0.5 ML O(3-fold hollow)/Mo(110)-(2×1), surface Mo atom (bonded to O and 10 Mo, and to O of the adsorbate; 1.1 Å below the adsorbate-free surface's top heavy atom; one of 2 alike) beside intact adsorbed Hf(OMe)4, at a coverage of 0.89/nm² / r2SCAN on r2SCAN+rVV10 geometries / Bader charge of Mo (ground state): 0.53 e / Bader charge of Mo (with the core hole, counting its charge): 0.09 e / range of the initial-state Mo 3d5/2 shifts over the like atoms (highest less lowest): 0.07 eV